(0001) α-quartz SiO2 surface, 5.5 Å film; DFT-LDA; calculated electronic band gap 3.71 eV [experimental value: bulk SiO2 (quartz, P3121): band gap = 9.0 eV (approximate)]